DFT results

MgS<sub>2</sub>SeZn<sub>2</sub> [P3m1, trigonal] | GGA-PBE | min. optical phonon freq. at Γ (imag. as negative) 54.02 cm⁻¹ | average high-frequency dielectric constant 5.573
HgZnSeTe [R3m] | PET-MAD-S 1.6+D3(BJ) (machine-learned potential) | min. optical phonon freq. at Γ (imag. as negative) 28.37 cm⁻¹
ZrSiC2 [P63mc] | PET-OMAD-S (machine-learned potential) | min. optical phonon freq. at Γ (imag. as negative) 55.54 cm⁻¹
Nb<sub>3</sub>NiZn [I4mm, tetragonal] | PET-OMat-S (machine-learned potential) | min. optical phonon freq. at Γ (imag. as negative) 93.35 cm⁻¹
ordered Ta<sub>0.5</sub>Nb<sub>0.5</sub>N [Imm2, orthorhombic] | PET-OMAD-S (machine-learned potential) | min. optical phonon freq. at Γ (imag. as negative) 215.6 cm⁻¹
MoSeTe [P6<sub>3</sub>mc, hexagonal] | PBE+D3(BJ) | min. optical phonon freq. at Γ (imag. as negative) 31.32 cm⁻¹
AgCuIn<sub>4</sub> [I422, tetragonal] | PET-MAD-S 1.6 (machine-learned potential) | min. optical phonon freq. at Γ (imag. as negative) 49.34 cm⁻¹
Co<sub>4</sub>Fe [C2/m, monoclinic] | SevenNet-0 (machine-learned potential) | min. optical phonon freq. at Γ (imag. as negative) 133.0 cm⁻¹
CrN<sub>2</sub>Ti [P4/mmm, tetragonal] | GGA-PBEsol | min. optical phonon freq. at Γ (imag. as negative) 152.2 cm⁻¹
CuInSTe [R3m, rhombohedral] | PET-OMAD-S (machine-learned potential) | min. optical phonon freq. at Γ (imag. as negative) 33.12 cm⁻¹
As<sub>2</sub>FePdSe<sub>2</sub> [P2<sub>1</sub>, monoclinic] | MACE-MPA-0 (machine-learned potential) | min. optical phonon freq. at Γ (imag. as negative) 90.18 cm⁻¹
Al<sub>4</sub>CoRh<sub>2</sub>Ru [P4mm, tetragonal] | PET-OMat-S (machine-learned potential) | min. optical phonon freq. at Γ (imag. as negative) 95.97 cm⁻¹
CHfN<sub>2</sub>Ti<sub>2</sub> [Imm2, orthorhombic] | PET-OMat-S (machine-learned potential) | min. optical phonon freq. at Γ (imag. as negative) 177.8 cm⁻¹
AgCu<sub>3</sub>O<sub>2</sub> [R-3m, rhombohedral] | MACE-MPA-0 (machine-learned potential) | min. optical phonon freq. at Γ (imag. as negative) 57.32 cm⁻¹
ScZnAlO4 [R3m] | MACE-MPA-0 (machine-learned potential) | min. optical phonon freq. at Γ (imag. as negative) 86.59 cm⁻¹
C<sub>6</sub>Hf<sub>5</sub>Nb [C2/m, monoclinic] | GGA-PBE | min. optical phonon freq. at Γ (imag. as negative) 133.2 cm⁻¹
C<sub>5</sub>Ta<sub>4</sub>V [Immm, orthorhombic] | PET-OMat-S (machine-learned potential) | min. optical phonon freq. at Γ (imag. as negative) 82.67 cm⁻¹
CN<sub>2</sub>Ti<sub>3</sub> [Cmmm, orthorhombic] | GGA-PBEsol | min. optical phonon freq. at Γ (imag. as negative) 242.8 cm⁻¹
WMo3 [C2/m] | EAM (force field) | min. optical phonon freq. at Γ (imag. as negative) 127.7 cm⁻¹
F<sub>4</sub>FeMg [Cmmm, orthorhombic] | PET-OMat-S (machine-learned potential) | min. optical phonon freq. at Γ (imag. as negative) 64.91 cm⁻¹
NbO<sub>4</sub>W [Cmmm, orthorhombic] | LDA | min. optical phonon freq. at Γ (imag. as negative) 125.8 cm⁻¹
AlAs<sub>2</sub>In<sub>2</sub>P [Cm, monoclinic] | PET-MAD-S 1.6 (machine-learned potential) | min. optical phonon freq. at Γ (imag. as negative) 64.15 cm⁻¹
CoAg [P4/nmm] | EAM (force field) | min. optical phonon freq. at Γ (imag. as negative) 94.32 cm⁻¹
SSeTeZn<sub>3</sub> [Cm, monoclinic] | Stillinger-Weber (force field) | min. optical phonon freq. at Γ (imag. as negative) 91.41 cm⁻¹